Formula & Symmetry & Case & Theory & Result \\
\hline
ordered Si0.25Ge0.75C & No. 215 & under uniaxial strain of +1% in the [001] direction & SevenNet-0 (machine-learned potential) & strain-induced change in total energy 0.712 meV per atom; uniaxial stress (+ tensile, − compressive) 1.941 GPa \\
HfSi3O8 & No. 5 & under uniaxial strain of +0.8% in the [001] direction & PET-OMAD-S (machine-learned potential) & strain-induced change in total energy 0.125 meV per atom; uniaxial stress (+ tensile, − compressive) 0.287 GPa \\
ordered Si0.5Ge0.5 & No. 160 & (0001) biaxial strain, ε∥ = +2.4%, ε⊥ = 0 & PET-MAD-S 1.6 (machine-learned potential) & strain-induced change in total energy 14.24 meV per atom; average in-plane normal stress (+ tensile, − compressive) 4.216 GPa \\
double perovskite Sr2MgWO6 & No. 87 & ε_biax = -3% in the (001) plane & r2SCAN meta-GGA & strain-induced change in total energy 18.56 meV per atom; average in-plane normal stress (+ tensile, − compressive) -8.316 GPa \\
perovskite-type RbNbO3 & Amm2 & -2.4% uniaxial strain along [001] & DFT (PBEsol) & strain-induced change in total energy 4.322 meV per atom; uniaxial stress (+ tensile, − compressive) -4.189 GPa \\
Bi2TeSe & P3m1 & +2.25% biaxial strain in the (0001) plane, other dimensions held & PBE+D3(BJ) & strain-induced change in total energy 9.166 meV per atom; average in-plane normal stress (+ tensile, − compressive) 2.127 GPa \\
ordered Ta0.5Nb0.5C & No. 174 & ε_biax = +1.2% in the (0001) plane & PET-MAD-S 1.6 (machine-learned potential) & strain-induced change in total energy 5.884 meV per atom; average in-plane normal stress (+ tensile, − compressive) 6.417 GPa \\
MgZnGe2O6 & R3 & +3% biaxial strain in the (0001) plane & DFT (PBEsol) & strain-induced change in total energy 22.17 meV per atom; average in-plane normal stress (+ tensile, − compressive) 12.02 GPa \\